First-principles data

According to r2SCAN-D4//PBE0-D3(BJ), the gas-phase reaction In(dmap)3 + H2O → In(OH)(dmap)2 + Hdmap (dmap: 1-dimethylamino-2-propoxo) (remark: not checked against measurements) has a reaction enthalpy at 298 K of 17.0 kJ mol⁻¹.

According to PBE0-D3(BJ)//ωB97X-D3(BJ), the gas-phase ligand exchange Co(acac)2 + BH3 → CoH(acac) + BH2OC(CH3)(CHC(CH3)(O)) (acac: acetylacetonate) (remark: not checked against measurements) has an enthalpy of reaction at 298 K of 5.8 kJ mol⁻¹.

At the ωB97M-V//ωB97X-D3(BJ) level, the gas-phase protolysis Cu(hfac)(vtms) + HCl → Cu(vtms)Cl + Hhfac (Hhfac: hexafluoroacetylacetone (enol), hfac: hexafluoroacetylacetonate, vtms: vinyltrimethylsilane, SiC5H12) (remark: this method missed its lab check on transition metals' reaction enthalpies) shows an enthalpy of reaction at 298 K of 16.7 kJ mol⁻¹, a molar Gibbs energy change on reaction at 100 °C and a pressure of 1 bar of -2.9 kJ mol⁻¹, a molar Gibbs energy change on reaction at 200 °C and a pressure of 1 bar of -8.5 kJ mol⁻¹, a molar Gibbs energy change on reaction at 300 °C and a pressure of 1 bar of -14.0 kJ mol⁻¹ and a molar Gibbs energy change on reaction at 400 °C and a pressure of 1 bar of -19.5 kJ mol⁻¹.

At the r2SCAN-D4//PBE0-D3(BJ) level, the gas-phase reaction P(iPr)3 → PH(iPr)2 + propene (remark: not checked against measurements) shows a reaction enthalpy at 298 K of 88.4 kJ mol⁻¹.

At the r2SCAN-D4//PBE0-D3(BJ) level, the gas-phase reaction SiH2(NEt2)2 + NH3 → SiH2(NH2)(NEt2) + HNEt2 (remark: not checked against measurements) shows a reaction enthalpy at 298 K of -0.8 kJ mol⁻¹.

At the ωB97M(2)//PBE0-D3(BJ) level, the gas-phase reaction Al(C2H5)2(CH3) → Al(C2H5)(CH3) + C2H5 (remark: not checked against measurements) shows a reaction enthalpy at 298 K of 326.5 kJ mol⁻¹.

According to RPBE//PBE0-D3(BJ), the gas-phase reaction Ru(EtCp)(dmpd) → Ru(EtCp) + dmpd (dmpd: 2,4-dimethylpentadienyl) (remark: not checked against measurements) has a reaction enthalpy at 298 K of 412.6 kJ mol⁻¹.

At the r2SCAN-D4//ωB97X-D3(BJ) level, the gas-phase ligand exchange VCl4 + AlH3 → VHCl3 + AlH2Cl (remark: not checked against measurements) shows an enthalpy of reaction at 298 K of -17.8 kJ mol⁻¹.

At the ωB97M(2)//PBE0-D3(BJ) level, the gas-phase reaction Ir(acac)3 + HF → IrF(acac)2 + Hacac (acac: acetylacetonato) (remark: not checked against measurements) shows a reaction enthalpy at 298 K of 192.8 kJ mol⁻¹.

According to r2SCAN-D4//ωB97X-D3(BJ), the gas-phase ligand exchange Pt(MeCp)(CH3)3 + AlH3 → PtH(CH3)3 + AlH2(MeCp) (remark: not checked against measurements; a species has a lower, rearranged form) has an enthalpy of reaction at 298 K of 69.8 kJ mol⁻¹.

At the ωB97M-V//PBE0-D3(BJ) level, the gas-phase reaction Ti(C6H6)2 → Ti(C6H6) + C6H6 (remark: not checked against measurements; unsure, as CCSD(T) disagrees; a ground state's spin is unsure) shows a reaction enthalpy at 298 K of 280.8 kJ mol⁻¹.

According to r2SCAN+rVV10//PBE0-D3(BJ), the gas-phase reaction Al(CH3CH(CH2)CH3)2Br → AlH(CH3CH(CH2)CH3)Br + CH3C(CH2)CH3 (remark: the same calculation in ωB97M-V missed its lab check) has a reaction enthalpy at 298 K of 113.3 kJ mol⁻¹.

At the r2SCAN+rVV10//PBE0-D3(BJ) level, the gas-phase reaction PtF4 → PtF3 + F (remark: not checked against measurements; spin-orbit coupling is treated only roughly) shows a reaction enthalpy at 298 K of 340.9 kJ mol⁻¹.

At the PBE0-D3(BJ)//ωB97X-D3(BJ) level, the gas-phase reaction HF + Si(NH2)4 → NH3 + SiF(NH2)3 (second reactant: a molecular model of an amino group; surface modeled: silicon nitride) (remark: not checked against measurements) shows an enthalpy of reaction at 298 K of -89.2 kJ mol⁻¹.

At the ωB97M(2)//PBE0-D3(BJ) level, the gas-phase reaction Al(Me-amd)(CH3)2 → Al(CH3)2 + Me-amd (Me-amd: N,N'-dimethylacetamidinate) (remark: not checked against measurements) shows a reaction enthalpy at 298 K of 505.1 kJ mol⁻¹.

According to PBE0-D3(BJ)//ωB97X-D3(BJ), the gas-phase reaction HfCl4 + Si(OH)(OSiH3)3 → Hf(OH)Cl3 + SiCl(OSiH3)3 (second reactant: a molecular model of a lone silanol; surface modeled: silica) (remark: not checked against measurements) has an enthalpy of reaction at 298 K of 24.0 kJ mol⁻¹.